Calculated properties

Q: What does strained cells' levels (r2SCAN, without spin-orbit coupling) give for Cd4Sb4AsP3 [C2] (temperature: 600, bands: hse06, carriers: electrons, doping: 19)?
A: The electron deformation potential is 1.0 eV.

Q: What does strained cells' levels (r2SCAN, without spin-orbit coupling) give for KHf2SbS6 [C2/m] (temperature: 600, bands: hse06, carriers: electrons, doping: 21)?
A: The electron deformation potential is 1.8 eV.

Task: estimate the strained cells' levels (r2SCAN, without spin-orbit coupling) result for Cu6HgTi2Se8 [P-4m2] (temperature: 300, bands: hse06, carriers: electrons, doping: 19).
Answer: electron deformation potential 3.1 eV

Q: What does strained cells' levels (r2SCAN, without spin-orbit coupling) give for ordered TlIn0.5Ga0.5Te2 [I-42m] (temperature: 600, bands: hse06, carriers: electrons, doping: 19)?
A: The electron deformation potential is 1.3 eV.